Calculated properties

Compound  System  Functional  Remark  Minimum Ga–O bond length [Å]  Length of the longest gallium–oxygen bond [Å]  Ga–O bond length to the adsorbate [Å]
amorphous InGaZnO4 with 6.9 OH per nm²  surface Ga atom (bonded to 4 O, and to O of the adsorbate; 2.3 Å below the adsorbate-free surface's top heavy atom) beside the adsorbed product of the step O-GaEt2* + H2O → O-GaEt(OH)* + C2H6 (earlier: GaEt3 binds at O-H and loses Et as C2H6), coverage 0.86 per nm²  r²SCAN+rVV10  one small patch, and a learned potential made the glass; the surface is metastable, as it has a lower form; the product may have lower forms  1.89  2.02  2.02